Computed values

With r²SCAN+rVV10, we obtain for rhombohedral Li2TlMgSbSe4 (space group R3m) a calculated band gap of 0.81 eV.

With HSE, we obtain for tetragonal zirconium tin oxide (ZrSn3O8) (space group P-421m) a calculated band gap of 3.43 eV.

With r²SCAN, we obtain for trigonal HfTi5CN5 (space group P3m1) (spin polarisation off) a calculated band gap of 0.00 eV.

Calculations on orthorhombic calcium orthovanadate (Ca3V2O8) (space group Fddd) with r²SCAN yield a calculated band gap of 3.63 eV. In experiments on Ca3V2O8 (R3c), the optical gap is 3.5 eV (fundamental absorption boundary, optical absorption).

With HSEsol, we obtain for orthorhombic Cd16Zn16OTe31 (space group Cmm2) a calculated band gap of 1.24 eV.

Calculations on MoO3 (space group Fdd2) with HSE yield a calculated band gap of 3.20 eV. Experimentally, MoO3 (Pnma) has a band gap of 2.9 eV (direct).

With G0W0 with spin-orbit coupling, we obtain for monoclinic Ag2HgSiTe3Se (space group Cm) a calculated band gap of 0.91 eV.

Calculations on monoclinic KCuU2V2O12 (space group Pc) with r²SCAN yield a calculated band gap of 0.66 eV.

With r²SCAN+rVV10, we obtain for tetragonal cesium sodium tantalum phosphide (CsNa2TaP8) (space group P4/nnc) a calculated band gap of 2.07 eV.

With r²SCAN, we obtain for tetragonal cobalt ruthenium aluminum silicide (CoRuAlSi) (space group P4mm) a calculated band gap of 0.00 eV.

With HSE, we obtain for RbCuTe (space group P63/mmc) a calculated band gap of 1.60 eV.

With r²SCAN, we obtain for monoclinic Zr3Fe5Al intermetallic (space group C2/m) a calculated band gap of 0.00 eV.